Q: What does PBE give for orthorhombic cesium iron fluoride (CsFeF$_4$) (space group #63)?
A: The maximum on-site magnetic moment is 3.71 Bohr magnetons, the magnetic polarization J is 0.00 T and the FM stabilisation energy against the most favourable competing order is -89 meV per magnetic atom.

Q: What does r2SCAN give for hexagonal yttrium bismuth chloride (YBiCl$_6$) (space group #174)?
A: The V/N is 25.2 Å³/atom.

Task: estimate the r2SCAN result for rhombohedral magnesium titanium fluoride (MgTiF$_6$) (space group #148) (spin polarization neglected).
Answer: V/N 13.2 Å³/atom

Task: estimate the r2SCAN result for monoclinic chromium molybdenum fluoride (CrMoF$_6$) (space group #14).
Answer: computed band-gap energy 1.17 eV